DFT results

missing Si atom close to the Si$_{3}$N$_{4}$/Si(001) heterointerface, 5.4 Å deep on the Si side of interface 1, 4 Si bonds at the site by HSE (remark: one site in one model; this method missed its lab check) => effective correlation energy U (charge +1) 0.00 eV, effective correlation energy U (charge 0) 1.08 eV, effective correlation energy U (charge -1) 0.16 eV
interstitial O near the Si$_{2}$N$_{2}$O/Si(001) interface, within amorphous Si$_{2}$N$_{2}$O, 4.4 Å off interface 1, attached to 2 Si in charge state q = 0, to 3 Si in charge state q = -2 by r²SCAN (remark: one site in one model; includes a wider rearrangement of the stack; not converged with the cell's size; the same calculation in HSE06 missed its lab check) => effective correlation energy U (charge -1) -2.11 eV
an O vacancy near the interface of orthorhombic HfO2(100) on amorphous Al2O3, 4.6 Å into the orthorhombic HfO2 from interface 2, at a site bonded to 3 Hf by r²SCAN (remark: one site in one model; the same calculation in HSE06 missed its lab check) => effective correlation energy U (charge +1) 0.54 eV, effective correlation energy U (charge 0) 1.23 eV, effective correlation energy U (charge -1) -0.23 eV
C vacancy near the Al$_{2}$O$_{3}$/4H-SiC(0001) interface, in 4H-SiC, 1.4 Å from Si-face Al$_{2}$O$_{3}$/4H-SiC(0001) interface 1, site coordinated by 4 Si by HISS (remark: one site in one model; the same calculation in HSE06 missed its lab check) => effective correlation energy U (charge -1) -0.49 eV